Simulation summary

Crystal; Theory; Remark; Energy of reaction with all species adsorbed separately [eV]
the reaction Ru(CH2C(CH)CH2)(CO)3* → Ru(CO)3* + CH2C(CH)CH2* on Ru(0001); optB88-vdW//rev-vdW-DF2; "this method puts whole depositions too far uphill; a ligand is bound by another atom than usual"; -0.05
elementary step HN(CH3)2* + * → N(CH3)2* + H* on Mo(110); r2SCAN+rVV10//rev-vdW-DF2; not checked against measurements; -0.82